{"compound": "B5P2AsSb2", "space_group": "P1, No. 1", "method": "PBEsol", "hole conductivity effective mass (directional harmonic mean) [mₑ]": 0.332, "G_H [GPa]": 120.0, "Young's modulus (Voigt–Reuss–Hill average) [GPa]": 277.8, "polycrystalline Poisson's ratio ν (Hill average)": 0.157, "Vickers hardness (empirical model) [GPa]": 18.12, "longitudinal acoustic velocity (polycrystalline average) [km s⁻¹]": 7.615}
{"compound": "Sr2AgCu3P4", "space_group": "P-4m2, No. 115", "system": "neutral P vacancy defect (Vac(P)) (site 2 of 3), 30-atom simulation cell", "method": "r2SCAN", "electronic DOS in a window of about ±0.4 eV centered on the Fermi energy [states/eV per atom]": 0.334}
{"compound": "MgVO2", "space_group": "I4_1/amd, No. 141", "system": "Na atom occupying a Mg lattice site (Na(Mg)), 1/8 substitution", "method": "LAK", "remark": "doubtful", "total spin magnetic moment of the cell [μB]": 0.495, "largest atomic spin magnetic moment [μB]": 2.492}
{"compound": "Ag3Al", "space_group": "C2/m, No. 12", "system": "(100) facet, 6.0 Å thick layer", "method": "LDA", "remark": "doubtful: it includes the strain energy of another functional's geometry", "surface energy σ [J m⁻²]": 1.35}
{"compound": "SnPt3S3Se5", "space_group": "Pm", "system": "neutral Sn-on-Pt antisite (next to 3 S and 3 Se), 24-atom cell", "method": "HSE06+D3(BJ)", "theoretical largest E_g near the Fermi energy [eV]": 0.762, "theoretical highest occupied to lowest unoccupied eigenvalue gap [eV]": 0.762}
{"compound": "In3Al2PSb4", "space_group": "R3m", "system": "(11-20) surface, 4.4 Å film", "method": "PET-MAD-S 1.6 (machine-learned potential)", "surface energy σ [J m⁻²]": 0.45}
{"compound": "Mg2Cd2S3Se", "space_group": "Cm, No. 8", "system": "(010) facet, 10.3 Å thick layer", "method": "sX-LDA", "theoretical band gap [eV]": 2.77}
{"compound": "Al2BP2As", "space_group": "P3m1, No. 156", "system": "neutral B vacancy defect (Vac(B)), 54-atom simulation cell", "method": "r2SCAN+D3(BJ)-ATM", "theoretical largest E_g near the Fermi energy [eV]": 0.697, "theoretical highest occupied to lowest unoccupied eigenvalue gap [eV]": 0.000}
{"compound": "Ge2BiGaTe5", "space_group": "R3m, No. 160", "method": "vdW-DF", "electronic DOS in a window of about ±0.4 eV centered on the Fermi energy [states/eV per atom]": 0.341}
{"compound": "Ga3Al2N4P", "space_group": "Cm, No. 8", "system": "Pb atom occupying a Ga lattice site (Pb(Ga)) (next to 4 N), 1/9 substitution", "method": "LDA", "remark": "doubtful: it includes the strain energy of another functional's geometry", "substitutional energy [eV]": 3.46}
{"compound": "KTlO2", "space_group": "R-3m", "system": "(11-20) surface, 5.2 Å film", "method": "PBEsol", "surface energy σ [J m⁻²]": 0.62}
{"compound": "MnFeZnAl", "space_group": "Pmmm", "method": "HSE06", "theoretical band gap [eV]": 0.00}